Calculated properties

Formula; Space group; Functional; avg. Bader charge (C) [e]; avg. Bader charge (H) [e]; avg. Bader charge (O) [e]; avg. Bader charge (N) [e]
(C2H5N4)(NO3); Cc; r2SCAN+rVV10; 1.10; 0.39; -0.58; -0.48